[rev-vdW-DF2] dissociation of MoF4* into MoF3* and F* on Si-terminated hexagonal MoSi2(10-11) (remark: this method puts whole depositions too far uphill; the surface itself rearranges; a bond is so stretched that an adsorbate may be little more than its pieces): reaction energy relative to isolated adsorbed species, without coadsorbate interactions = -1.25 eV
[HSE06 on r2SCAN geometries] In-Ga-Zn oxide (amorphous, 1:1:2 metal atomic ratio), O atom (bonded to 1 In, 1 Ga and 2 Zn; 3.04 Å from the defect) at an O vacancy (charge 0; the missing O was bonded to 1 Ga and 2 Zn; nearest metals Ga at 1.5 Å, Zn at 1.6 Å, Zn at 1.7 Å, Zn at 3.2 Å and Ga at 3.3 Å) (remark: such values missed their lab check; a learned potential made the glass): C_Q(¹⁷O) = 3.08 MHz
[transition-state theory on r2SCAN+rVV10] clean ruthenium (0001) surface, reaction Zr(NMe2)4 → C8H23N4Zr* + H* (by C-H scission; Zr(NMe2)4 = tetrakis(dimethylamido)zirconium), A = 1.01 nm², P = 10 Pa (remark: this method missed its lab check on sticking probabilities; crowded by its periodic images): log10(r_net / s⁻¹) per site at 150 °C, competing reactions neglected = 4.2, log10(r_net / s⁻¹) per site at 250 °C, competing reactions neglected = 4.1, log10(r_net / s⁻¹) per site at 350 °C, competing reactions neglected = 4.1, log10(r_net / s⁻¹) per site at 450 °C, competing reactions neglected = 4.1
[CCSD(T)//ωB97X-D3(BJ)] the gas-phase dissociative ionization e⁻ + HfCl(OH)3 → Hf(OH)3⁺ + Cl + 2 e⁻ (remark: not checked against measurements): thermochemical reaction threshold ΔE(0 K) = 11.79 eV
[binary-encounter-Bethe (BEB) theory on Hartree-Fock orbitals with an ωB97M-V threshold] gaseous PHF2, name: difluorophosphine (remark: not checked against measurements): ⟨σ_ion v⟩ for Maxwellian electrons at kT_e = 2 eV = 6.9e-17 m³/s, ⟨σ_ion v⟩ for Maxwellian electrons at kT_e = 3 eV = 6e-16 m³/s, ⟨σ_ion v⟩ for Maxwellian electrons at kT_e = 5 eV = 4.3e-15 m³/s, ⟨σ_ion v⟩ for Maxwellian electrons at kT_e = 10 eV = 2.6e-14 m³/s
[RPBE on rescaled r2SCAN geometries] cobalt monosilicide (CoSi) in P213, isolated 0.66 nm thick (100) slab, 12 atomic planes, top and bottom Co/Si-terminated and truncated 0.87 Å above the next Co/Si plane, ordered O adatoms on the top face at a coverage of 5.2 nm⁻², 300 K, in-plane transport along the less conducting <100> axis (remark: not checked against measurements; for the clean film: functionals differ widely on its moments; for the clean film: very sensitive to the Fermi level): ballistic conductance normalised by that of the bare film for the same transport direction = 0.628
[LDA] R-type MoSe2 homobilayer switching from AbA BcB to AbA CaC stacking by interlayer sliding, εxx = εyy = +2%, atomic planes listed from the bottom, A/B/C for anions and a/b/c for cations (remark: not checked against measurements; the LDA lacks long-range dispersion): binding energy per area between adjacent layers = 13.61 meV/Å²
[HSE06 on r2SCAN geometries] low-density amorphous InGaZnO4 (5.24 g/cm³), O atom (bonded to 1 In, 1 Ga and 1 Zn; 2.49 Å from the defect) at an O vacancy (charge 0; the missing O was bonded to 1 In, 1 Ga and 1 Zn; nearest metals Zn at 1.7 Å, In at 1.7 Å, Ga at 2.8 Å, In at 3.1 Å and Ga at 3.3 Å) (remark: such values missed their lab check; a learned potential made the glass): C_Q(¹⁷O) = 3.70 MHz
[r2SCAN+rVV10 on r2SCAN geometries] TiC in Fm-3m, cleavage on the (110) plane, cut between atomic planes 1.53 Å apart, with Ti and C outermost on both sides (remark: not checked against measurements): relaxed work of separation W_sep in the 1×1 surface cell (both surfaces combined) = 8.41 J/m2, unrelaxed cleavage energy (total for both faces) = 9.07 J/m2, critical stress σc for rigid cleavage, estimated at the r²SCAN peak-stress opening = 55.7 GPa
[r2SCAN] a Ga dangling bond (backed by three N) near the interface of Si3N4 on the polar faces of Al0.25Ga0.75N, 0.6 Å into the Al0.25Ga0.75N from interface 1, the metal face, (0001), of Al0.25Ga0.75N against Si3N4 (remark: one site in one model; the defect moves or rebonds away from this site; the same calculation in HSE06 failed its lab check on Si and SiC): Fermi level position above the Al0.25Ga0.75N VBM where the stable charge state changes between +1 and -1 = 2.01 eV
[HSE06 on r2SCAN geometries] In-Ga-Zn oxide (amorphous, 3:1:2 metal atomic ratio), Zn atom (neighbours O at 1.92, 1.98 and 2.03 Å; H at 1.71 Å; nearest metal In at 2.88 Å; 1.71 Å from the defect) at an O vacancy holding one H (charge +1; as H on metal; the missing O was bonded to 2 In, 1 Ga and 1 Zn; nearest metals Zn at 2.0 Å, In at 2.1 Å, Ga at 2.3 Å, In at 2.5 Å and Zn at 3.2 Å) (remark: such values missed their lab check; a learned potential made the glass): C_Q(⁶⁷Zn) = -18.7 MHz, EFG asymmetry parameter η = 0.52
[a collision-limit estimate on PBE0-D3(BJ)] gas-phase reaction [GaBr3]2 → 2 GaBr3 (remark: not checked against measurements): upper-limit estimate of log10(k∞ / s⁻¹) at T = 200 °C = 8.9, upper-limit estimate of log10(k∞ / s⁻¹) at T = 300 °C = 10.7, upper-limit estimate of log10(k∞ / s⁻¹) at T = 400 °C = 11.9